| Compound | Symmetry | Case | Theory | Electronic density of states near the Fermi level (within about 0.4 eV) [states/eV per atom] |
|---|---|---|---|---|
| NbPt2 intermetallic | Immm, no. 71 | In dopant on a Pt site, substituted fraction x = 1/18 | optB88-vdW | 0.553 |